Simulation summary

the copper indium tin sulfide Cu2InSnS4 in No. 121 was studied in DFT-r2SCAN, where its unscreened Drude plasma energy equals 1.91 eV, its smallest principal value of unscreened ħω_p equals 1.33 eV, its lowest-energy plasmon equals 0.66 eV, its onset of interband transitions equals 0.90 eV, its transparency window width above the plasmon energy equals 0.23 eV and its solar absorptivity of the opaque material equals 73 %.